| Crystal | Case | Functional | Remark | Result |
|---|---|---|---|---|
| (0001) face of ruthenium with one fluorine atom incorporated substitutionally in its first atomic layer | F relaxes off the site | rev-vdW-DF2 | this method missed its lab check on pure metals | substitution energy ΔE_sub (F source: HF gas minus 0.5 H2, Ru sink: solid Ru) 0.78 eV; energy change on moving the impurity to this site from an equivalent site 4.2 Å below the surface -3.57 eV |
| single Co_Ir defect on a site 4.6 Å under the stepped (211) surface of Ir | - | r2SCAN+rVV10 on rescaled rev-vdW-DF2 geometries | the same calculation in rev-vdW-DF2 missed its lab check on pure metals | formation energy of substitutional Co with respect to elemental solid Ir and ferromagnetic bulk Co 0.14 eV |
| NbSi2(10-12) slab with one O atom substituted at the Nb site 1.2 Å below its Si-terminated surface | O relaxes off the site | r2SCAN+rVV10 on rescaled rev-vdW-DF2 geometries | the same calculation in rev-vdW-DF2 missed its lab check on pure metals | O_Nb defect formation energy with chemical potentials from gas-phase H2O minus H2 for O and the elemental solid for Nb 1.85 eV; energy change on moving the impurity to this site from an equivalent site 4.1 Å below the surface -2.51 eV |
| NiSi(010) surface (Ni/Si-terminated) containing one Si_Ni defect at a depth of 3.3 Å | axes b < a < c | r2SCAN+rVV10 on rescaled rev-vdW-DF2 geometries | the same calculation in rev-vdW-DF2 missed its lab check on pure metals | E_f(Si_Ni) vs. solid Si and FM bulk Ni 2.66 eV; energy change on moving the impurity to this site from an equivalent site 5.0 Å below the surface -0.07 eV |
| S in place of one Cu atom in the top plane of the Cu(100) surface | S relaxes off the site | BEEF-vdW on rescaled rev-vdW-DF2 geometries | the same calculation in rev-vdW-DF2 missed its lab check on pure metals | S_Cu defect formation energy with chemical potentials from gas-phase H2S minus H2 for S and the elemental solid for Cu -0.94 eV; energy change on moving the impurity to this site from an equivalent site 5.4 Å below the surface -1.63 eV |
| (110) face of tungsten with one chlorine atom incorporated substitutionally in its first atomic layer | Cl relaxes off the site | RPBE on rescaled rev-vdW-DF2 geometries | the same calculation in rev-vdW-DF2 missed its lab check on pure metals | substitution energy ΔE_sub (Cl source: HCl gas minus 0.5 H2, W sink: solid W) -0.12 eV; energy change on moving the impurity to this site from an equivalent site 4.4 Å below the surface -5.61 eV |
| Pt in place of one Ni atom 4.4 Å below the Ni-terminated δ-Ni2Si(100) surface | axes b < a < c | RPBE on rescaled rev-vdW-DF2 geometries | the same calculation in rev-vdW-DF2 missed its lab check on pure metals; the clean slab may be magnetic | E_f(Pt_Ni) vs. solid Pt and FM bulk Ni -0.06 eV |
| substitutional S at the Al site 4.1 Å below the Al/Co-terminated CoAl(110) surface | - | rev-vdW-DF2 | this method missed its lab check on pure metals | S_Al defect formation energy with chemical potentials from gas-phase H2S minus H2 for S and the elemental solid for Al 2.17 eV |
| Ge on Ta's site in amorphous Ta4N5 | mean over sites | r²SCAN | not checked against measurements; a learned potential made the glass | formation energy of the substitutional atom, bulk Ge and Ta references 2.76 eV |
| single Hf_Rh defect on a site 4.5 Å under the stepped (211) surface of Rh | - | r2SCAN+rVV10 on rescaled rev-vdW-DF2 geometries | the same calculation in rev-vdW-DF2 missed its lab check on pure metals; the slab may have a lower magnetic state | E_f(Hf_Rh) with respect to solid Hf and Rh -2.38 eV |
| copper in place of an nickel atom in amorphous Ni55W45 | mean over sites | RPBE on r2SCAN geometries | not checked against measurements; a learned potential made the glass | formation energy of the substitutional atom, bulk Cu and Ni references 0.55 eV |
| Pt in place of one Si atom 0.5 Å below the Si/Ti-terminated C54-TiSi2(131) surface | axes a < b < c | RPBE on rescaled rev-vdW-DF2 geometries | the same calculation in rev-vdW-DF2 missed its lab check on pure metals | E_f(Pt_Si) with respect to solid Pt and Si -0.59 eV; energy change on moving the impurity to this site from an equivalent site 4.6 Å below the surface -1.27 eV |
| Ta_Mo in MoSi2(10-11) (hexagonal, Si termination, site depth 4.6 Å) | - | RPBE on rescaled rev-vdW-DF2 geometries | the same calculation in rev-vdW-DF2 missed its lab check on pure metals | E_f(Ta_Mo) with respect to solid Ta and Mo 0.11 eV |
| F substituting for one Cu atom at a depth of 3.5 Å in Al-terminated θ-CuAl2(001) | F relaxes off the site | RPBE on rescaled rev-vdW-DF2 geometries | the same calculation in rev-vdW-DF2 missed its lab check on pure metals | substitution energy ΔE_sub (F source: HF gas minus 0.5 H2, Cu sink: solid Cu) 1.15 eV |
| Ge in place of one Si atom 1.5 Å below the Si-terminated IrSi(011) surface | axes b < a < c | rev-vdW-DF2 | this method missed its lab check on pure metals | E_f(Ge_Si) with respect to solid Ge and Si 0.79 eV; energy change on moving the impurity to this site from an equivalent site 4.5 Å below the surface -0.01 eV |
| one gallium atom incorporated in MnP-type RhSi at the rhodium lattice site 3.3 Å below the (011) surface terminated by silicon | axes b < a < c | r2SCAN+rVV10 on rescaled rev-vdW-DF2 geometries | the same calculation in rev-vdW-DF2 missed its lab check on pure metals; a whole plane shifted sideways, so it may depend on the slab's size | E_subst for Ga replacing Rh, with μ(Ga) = E(GaH3, gas) − (3/2)E(H2, gas) and μ(Rh) = E(solid Rh) per atom 0.59 eV |
| W in place of one Ru atom 0.2 Å below the Ru/Si-terminated CsCl-type RuSi(110) surface | - | rev-vdW-DF2 | this method missed its lab check on pure metals | E_f(W_Ru) with respect to solid W and Ru 1.63 eV; energy change on moving the impurity to this site from an equivalent site 4.2 Å below the surface -0.15 eV |
| Ta_Pd in Pd(100) (site depth 1.9 Å) | - | BEEF-vdW on rescaled rev-vdW-DF2 geometries | the same calculation in rev-vdW-DF2 missed its lab check on pure metals | E_f(Ta_Pd) with respect to solid Ta and Pd -3.11 eV; energy change on moving the impurity to this site from an equivalent site 3.9 Å below the surface -0.18 eV |
| Cu_Nb in Nb(110) (site depth 2.2 Å) | - | BEEF-vdW on rescaled rev-vdW-DF2 geometries | the same calculation in rev-vdW-DF2 missed its lab check on pure metals | E_f(Cu_Nb) with respect to solid Cu and Nb 0.80 eV; energy change on moving the impurity to this site from an equivalent site 4.6 Å below the surface 0.37 eV |
| substitutional C at the Si site 5.1 Å below the Si/Ti-terminated Ti5Si3(0001) surface | - | BEEF-vdW on rescaled rev-vdW-DF2 geometries | the same calculation in rev-vdW-DF2 missed its lab check on pure metals | substitutional defect formation energy (μ_C from gaseous CH4 minus 2 H2, μ_Si from bulk solid Si) 3.09 eV |
| NiSi2(111) slab with one Ga atom substituted at the Ni site 3.8 Å below its Si-terminated surface | - | rev-vdW-DF2 | this method missed its lab check on pure metals | substitution energy ΔE_sub (Ga source: GaH3 gas minus 3/2 H2, Ni sink: bulk ferromagnetic Ni) 1.75 eV |
| substitutional Br at the Al site 2.2 Å below the Al/Rh-terminated RhAl(110) surface | - | RPBE on rescaled rev-vdW-DF2 geometries | the same calculation in rev-vdW-DF2 missed its lab check on pure metals | substitution energy ΔE_sub (Br source: HBr gas minus 0.5 H2, Al sink: solid Al) 5.90 eV; energy change on moving the impurity to this site from an equivalent site 4.3 Å below the surface -0.50 eV |
| As substituting for one Al atom in the outermost atomic layer of Al-terminated RuAl(100) | - | BEEF-vdW on rescaled rev-vdW-DF2 geometries | the same calculation in rev-vdW-DF2 missed its lab check on pure metals | E_subst for As replacing Al, with μ(As) = E(AsH3, gas) − (3/2)E(H2, gas) and μ(Al) = E(solid Al) per atom -0.60 eV; energy change on moving the impurity to this site from an equivalent site 5.8 Å below the surface -0.59 eV |
| substitutional Zn at the Ni site 0.2 Å below the Al/Ni-terminated NiAl(110) surface | - | rev-vdW-DF2 | this method missed its lab check on pure metals | E_f(Zn_Ni) vs. solid Zn and FM bulk Ni 0.42 eV; energy change on moving the impurity to this site from an equivalent site 4.2 Å below the surface -1.11 eV |